Calculated properties

Formula	Symmetry	Case	Method	Result
monoclinic Ge2N2O	Cm, monoclinic	-	HISS	calculated largest energy gap near the Fermi level 5.434 eV; calculated highest occupied to lowest unoccupied eigenvalue gap 5.434 eV
cubic Rh12Nb3Hf	Im-3m, cubic	-	PBEsol	near-Fermi-level density of states (DOS, window half-width ≈ 0.4 eV) 0.672 states/eV per atom; ΔE_mix vs. Pm-3m NbRh3 and Pm-3m HfRh3 -9.355 meV/atom
tetragonal Zn4Pt4Sr3	I-42m, tetragonal	-	BEEF-vdW	near-Fermi-level density of states (DOS, window half-width ≈ 0.4 eV) 0.347 states/eV per atom
cubic NiZr6Cl15	Im-3m, cubic	S-for-Cl substitution (SCl) (site 1 of 2), 1 in 30	r2SCAN	lattice parameter along the a axis 10.24 Å; mean dopant-site bond length (CN = 2) 2.473 Å; ΔV/V (per-atom volumes) -0.292 %
SrS3	P-421m	(100) surface, 13.3 Å film	PBEsol	ionisation energy 5.30 eV
D019 SnNi3	-	(0001) surface plane, 6.3 Å film	r2SCAN	vacuum work function 4.75 eV
orthorhombic Al4InSb5	Imm2, orthorhombic	-	r2SCAN	ΔHf -0.25 eV/atom
hexagonal AlGaInN3	P63mc, hexagonal	neutral N vacancy (VN) (next to 1 Ga and 3 In), 48-atom cell	HSE06	calculated largest energy gap near the Fermi level 1.792 eV; calculated highest occupied to lowest unoccupied eigenvalue gap 0.000 eV; net spin magnetic moment per cell 1 μB; largest single-site spin moment (m_max) 0.106 μB